When Nb3B4 (Immm) is calculated with optB88-vdW//rev-vdW-DF2 (remark: not checked against measurements), the ΔEf is -0.74 eV/atom.
We ran PBE0-D3(BJ) on the gas-phase reaction GeH3(NiPr2) → GeH3 + NiPr2 and found that its Ge-N bond distance to the departing ligand in the reactant complex is 1.830 Å, its Wiberg-Mayer bond order to the leaving group (total) is 0.90, its relaxed force constant (1/compliance constant) of the scissile bond is 332 N/m, its Bader charge of the leaving ligand in the reactant is -0.52 e and its electronic dissociation energy to unrelaxed fragments is 306 kJ/mol.
When an O atom (bonded to 2 In and 1 Zn; 3.32 Å from the defect) at an O vacancy (charge +2; the missing O was bonded to 1 Ga and 2 Zn; nearest metals Zn at 2.4 Å, Ga at 2.5 Å, Zn at 2.7 Å, Zn at 3.0 Å and Zn at 3.4 Å) in amorphous multicomponent oxide with In, Ga and Zn cations in a mole ratio of 5:1:3 is calculated with r²SCAN (remark: not checked against measurements; a learned potential made the glass; includes a lasting rearrangement of the glass; without the cell's charged background, about 0.2 eV higher per unit of positive charge; with the core hole its sign may differ), the initial-state O 1s core-level binding energy shift relative to the O average in the defect-free film is -0.26 eV and the change in the atom's initial-state O 1s binding energy on introducing the defect is 0.03 eV.
When Al on Ge's site in α-GeSe (Pnma) is calculated with DD-RSH-CAM, the nearest-neighbor Al-Se distance (charge state +1) is 2.35 Å, the magnitude of the Al displacement from its lattice site for defect charge +1 is 0.62 Å, the nearest-neighbor Al-Se distance (charge state 0) is 2.45 Å, the magnitude of the Al displacement from its lattice site for defect charge 0 is 0.17 Å, the nearest-neighbor Al-Se distance (charge state -1) is 2.49 Å and the magnitude of the Al displacement from its lattice site for defect charge -1 is 0.19 Å.
When Ti-site Al in anatase titanium dioxide (I4₁/amd, no. 141) (charge +1, spin 1, about Cs symmetry, nucleus: O with 1 Al at 1.87 Å and 2 Ti at 1.88 to 2.04 Å, 2.65 Å from the atom with the most spin, mean of 2 alike) is calculated with r2SCAN on HSE06 geometries (remark: a lower, rearranged state exists), the quadrupolar coupling constant χ of oxygen-17 is -1.37 MHz and the net unpaired spin inside the atomic Voronoi polyhedron is 0.061 electrons.
We ran CCSD(T)//ωB97X-D3(BJ) on the gas-phase dissociative ionization e⁻ + GeCl2(NCMe) → GeCl(NCMe) + Cl⁺ + 2 e⁻ (NCMe: acetonitrile) (remark: not checked against measurements) and found that its Eth (thermochemical, 0 K) is 16.91 eV.
When the reaction SiH4(g) + H* → SiH3* + H2(g) (exchange with a surface group; the molecule's Si atom gives one of its own H atoms to the leaving group, and takes the surface's) at a surface Si atom on H-covered Si(001)-2×1, with one C atom just under the site (2.36 nm² cell) is calculated with transition-state theory on ωB97M-V//r2SCAN+rVV10 (remark: not checked against measurements), the log10 of the reaction rate per free site in s⁻¹ from the gas at 1 Torr and 400 °C is -11.8, the log10 of the reaction rate per free site in s⁻¹ from the gas at 1 Torr and 600 °C is -7.8, the log10 of the reaction rate per free site in s⁻¹ from the gas at 1 Torr and 800 °C is -5.3, the log10 of the reaction rate per free site in s⁻¹ from the gas at 1 Torr and 1000 °C is -3.5, the log10 of the rate constant in s⁻¹ from the adsorbed state at 400 °C is -4.8 and the log10 of the rate constant in s⁻¹ from the adsorbed state at 600 °C is -0.6.
When the SiHI₂ + H⁻ channel of DEA to gaseous SiH₂I₂ is calculated with ωB97M-V//ωB97X-D3(BJ) (remark: not checked against measurements), the Eth (thermochemical, 0 K) is 2.94 eV.
When O-site S paired with the O self-interstitial in β-gallium oxide (C2/m, no. 12) (O site (3 × Ga, 1.84–1.94 Å), q = 0) is calculated with r²SCAN, the Bader charge of one O atom 0.8 Å from the defect center is -1.32 e, the average Bader charge of 2 Ga atoms 2.5 Å from the defect center (lower-valued of 2 types at that distance) is 1.90 e, the 2-atom average QTAIM charge for the higher-valued of 2 kinds of Ga site 2.5 Å from the defect centre is 1.96 e, the mean Bader charge on 2 O atoms at 2.6 Å from the defect centre is -1.30 e, the Bader charge of one Ga atom 2.7 Å from the defect center is 1.79 e and the mean Bader charge on 2 O atoms at 2.7 Å from the defect centre is -1.29 e.
When CO adsorbed on bare GaN(10-10) (coverage 1.01 per nm², intact) is calculated with r2SCAN+rVV10, the Q_Bader(adsorbate), net is 0.08 e and the vacuum level shift upon adsorption is 0.60 eV.
We ran ωB97X-D3(BJ) on gaseous GaCl2(NMe2)⁻ (doublet, anion of: dichloro(dimethylamido)gallium) and found that its q_Hirshfeld(Ga) is 0.17 e, its Hirshfeld charge per Cl atom is -0.39 e, its NMe₂ fragment Hirshfeld charge is -0.39 e, its Hirshfeld spin density on Ga is 0.66, its Hirshfeld spin population per Cl atom is 0.09 and its Hirshfeld spin on the dimethylamide ligand is 0.15.
When HfCl4 adsorbed on a full inhibitor layer of HCOOH (bound by HCOOH + OH* → CHO2* + H2O; 4.1 per nm²) on amorphous SiO₂ surface bearing 4.1 OH groups per nm² (1.45 nm² of surface per supercell) is calculated with transition-state theory on ωB97M-V//r2SCAN+rVV10 (remark: not checked against measurements; one patch of a glass that a learned potential made; the slab has a lower form; with estimated vibrations), the kB T² d ln k_des/dT for molecular desorption at 250 °C is 1.39 eV, the log10 of the rate constant for non-dissociative desorption in s⁻¹ at 150 °C is 1.4, the log10 of the rate constant for non-dissociative desorption in s⁻¹ at 250 °C is 4.6 and the log10 of the rate constant for non-dissociative desorption in s⁻¹ at 350 °C is 6.7.